Calculated properties

DFT (PBEsol) run on YAgTe2 (P3m1) finished: formation energy from the elements = -0.87 eV atom⁻¹